1. dried a-SiO₂ with strained, exposed Si atoms and 1.4 free OH groups per nm², N atom (in C2H6N; bonded to 2 C, and to Si of the surface) of reacted Mo(NMe2)4 (split into C6H18MoN3 (on O) and C2H6N (on Si)), θ = 0.69 nm⁻²: HSE06 ΔSCF on r²SCAN+rVV10 geometries (remark: its lab check passed, but had no case like this; one small patch, and a learned potential made the glass; the surface is metastable, as it has a lower form; other products may be lower) N 1s BE (vs. E_vac of the adsorbate-free surface, one-point calibration to experiment) 404.15 eV
2. β-Si3N4(0001) with 6.0 NH2 and 6.0 NH per nm², surface N atom (bonded to H and Si, and to Hf of the adsorbate; donating an H bond to N; level with the adsorbate-free surface's top heavy atom) beside the adsorbed product of the step N-Hf(C5H5)(NMe2)2* + NH3 → N-Hf(C5H5)(NH2)(NMe2)* + HNMe2 (earlier: HfCp(NMe2)3 binds at N-H and loses NMe2 as HNMe2), coverage 0.67 per nm²: HSE06 ΔSCF on r²SCAN+rVV10 geometries (remark: its lab check passed, but had no case like this; the product may have lower forms) N 1s BE (vs. E_vac of the adsorbate-free surface, one-point calibration to experiment) 400.38 eV, N 1s binding energy shift relative to the substrate peak -0.06 eV
3. Si(100)-(2×1):H,NH₂ with one of each on every dimer and all NH₂ along the same edge of the row, surface N atom (bonded to H and Si, and to Mo of the adsorbate; donating an H bond to N; 0.1 Å below the adsorbate-free surface's top heavy atom) beside the adsorbed product of the step N-H* + MoO2Cl2 → N-MoO2Cl* + HCl, θ = 0.85 nm⁻²: r²SCAN ΔSCF on r²SCAN+rVV10 geometries (remark: its lab check passed, but had no case like this; the product may have lower forms) N 1s BE (vs. E_vac of the adsorbate-free surface, one-point calibration to experiment) 402.29 eV
4. clean TiN(100) slab, surface N atom (bonded to 5 Ti, and to Si of the adsorbate; 0.3 Å above the adsorbate-free surface's top heavy atom) beside intact adsorbed SiCl4, θ = 0.86 nm⁻²: RPBE ΔSCF on r²SCAN+rVV10 geometries (remark: its lab check passed, but had no case like this; at best metastable, as a reacted form is lower) E_B(N 1s) (E_F = 0, calibrated to one experimental line) 397.58 eV, N 1s binding energy shift relative to the substrate peak 0.36 eV
5. AlN(10-10) fully covered with Al-NH₂ and N-H groups (one NH₂ per top Al, one H per top N), surface N atom (bonded to 3 Al, and to Al of the adsorbate; 1.7 Å below the adsorbate-free surface's top heavy atom) beside the adsorbed product of the step N-H* + AlEt3 → N-AlEt2* + C2H6, θ = 1.08 nm⁻²: r²SCAN ΔSCF on r²SCAN+rVV10 geometries (remark: its lab check passed, but had no case like this; the product may have lower forms) N 1s BE (vs. E_vac of the adsorbate-free surface, one-point calibration to experiment) 400.88 eV, N 1s binding energy shift relative to the substrate peak 0.02 eV, N 1s initial-state shift vs. the substrate line -0.01 eV, final-state contribution to the N 1s core-level shift relative to the substrate peak 0.03 eV
6. bare monoclinic-phase HfO₂ (-111) substrate, N atom (bonded to 2 C and Hf, and to Hf of the surface; one of 2 alike) of intact adsorbed Hf(NMe2)4, θ = 0.76 nm⁻²: PBEsol ΔSCF on r²SCAN+rVV10 geometries (remark: its lab check passed, but had no case like this) N 1s BE (vs. E_vac of the adsorbate-free surface, one-point calibration to experiment) 403.01 eV
7. Ru(0001)-p(2×2)-O (θ = 1/4, hcp sites), N atom (bonded to 2 C and Zr, and to Ru of the surface; one of 2 alike) of intact adsorbed Zr(NMe2)4, θ = 0.99 nm⁻²: r²SCAN ΔSCF on r²SCAN+rVV10 geometries (remark: its lab check passed, but had no case like this) E_B(N 1s) (E_F = 0, calibrated to one experimental line) 397.50 eV